DFT results

formula	space group	case	method	plasma energy of the free electrons [eV]
Pd$_2$Ga	Pnma, #62	-	r²SCAN, from the optical spectrum	4.83
KPdH$_4$	P4/mmm, #123	wavelength: 633, thickness: 10	r²SCAN+rVV10, from the optical spectrum	4.96
Pd$_2$In$_3$	P$\bar{3}$m1, #164	wavelength: 633, thickness: 10	PBEsol, from the optical spectrum	5.68
AuGaAl	F$\bar{4}$3m, #216	-	r²SCAN, from the optical spectrum	8.00
K$_3$Tl$_5$Cu$_{12}$Te$_{16}$	P4/mmm, #123	wavelength: 555, thickness: 200	PBEsol, from the optical spectrum	3.97
NbMoTe	P4/nmm, #129	wavelength: 633, thickness: 10	r²SCAN, from the optical spectrum	3.89
CaYSe2	P4/mmm	-	r²SCAN, from the optical spectrum	4.66
HfVP	I4/mmm, #139	wavelength: 450, thickness: 10	PBEsol, from the optical spectrum	3.55
α-MoSi$_2$	I4/mmm, #139	-	r²SCAN+rVV10, from the optical spectrum	2.33
Hf$_6$CoTe$_2$	P$\bar{6}$2m, #189	wavelength: 633, thickness: 10	r²SCAN+rVV10, from the optical spectrum	3.39
Th$_3$CdC	Pm$\bar{3}$m, #221	-	r²SCAN, from the optical spectrum	4.38
NaBe2As2	P-3m1	-	r²SCAN+rVV10, from the optical spectrum	4.14
LiAcSb$_2$Te	P4/nmm, #129	-	r²SCAN+rVV10, from the optical spectrum	5.13
HfTi$_3$N$_4$	Pm$\bar{3}$m, #221	-	r²SCAN, from the optical spectrum	7.64
Sc$_2$RhO$_2$	I4/mmm, #139	wavelength: 633, thickness: 10	PBEsol, from the optical spectrum	3.81
Rh$_2$Si	Pnma, #62	-	r²SCAN, from the optical spectrum	3.17